Simulation summary

Calculations on Hᵢ⁰ in Ir₉Ta₂Zr (space group P4/mmm) (24 atoms per supercell, pure elements as reference) with BLYP (remark: doubtful: it includes the strain energy of another functional's geometry) yield a formation energy of 0.77 eV.

Calculations on Ir_Mg⁰ in RhIrTiMg (space group F4̄3m) (32 atoms per supercell, pure elements as reference) with r²SCAN yield a formation energy of 2.51 eV.

With r²SCAN, we obtain for Ti_Ir⁰ in InIr₂Ti (space group I4/mmm) (32 atoms per supercell, pure elements as reference) a formation energy of 1.09 eV.

With BLYP, we obtain for Oᵢ⁰ in In₂Ag (space group Fm3̄m) (Ag-rich environment, 24 atoms per supercell) (remark: doubtful: it includes the strain energy of another functional's geometry) a formation energy of -0.54 eV.

With r²SCAN, we obtain for V_Zr⁰ (site 1 of 2) in InPd₁₂Zr₃ (space group P4/mmm) (32 atoms per supercell, pure elements as reference) a formation energy of 4.55 eV.

With PBEsol, we obtain for C_N⁰ in Nb₂CN (space group Cmc2₁) (32 atoms per supercell, pure elements as reference) a formation energy of 2.39 eV.

Calculations on V_Ti⁰ (next to 1 C and 3 N) in Ti₈C₂N₃ (space group C2/m) (26 atoms per supercell, pure elements as reference) with PET-MAD-S 1.6 (machine-learned potential) yield a formation energy of 4.32 eV.

Calculations on In_Te⁰ (site 1 of 3) in In₈Te₃Se₂S₃ (space group Cm) (48 atoms per supercell, pure elements as reference) with PBEsol yield a formation energy of 0.44 eV.

With MS-B86bl, we obtain for a neutral Co-on-Nb antisite in Nb3Co (space group Pm-3n) (32-atom cell, Nb-rich) (remark: doubtful: it includes the strain energy of another functional's geometry) a formation energy of 0.90 eV.

Calculations on V_Sn⁰ (site 2 of 3) in Sn₃Ge₁₁Si₂ (space group P3m1) (48 atoms per supercell, pure elements as reference) with r²SCAN (remark: doubtful) yield a formation energy of 2.07 eV.

With PBEsol, we obtain for a neutral Co vacancy (next to 9 Co and 3 Zn) in Co3Zn (space group P-6m2) (36-atom cell, Zn-rich) a formation energy of 1.85 eV.

With r2SCAN+D3(BJ), we obtain for Te_Sn⁰ (site 2 of 2) in PtSnS₃Te (space group Cm) (24 atoms per supercell, pure elements as reference) a formation energy of 1.93 eV.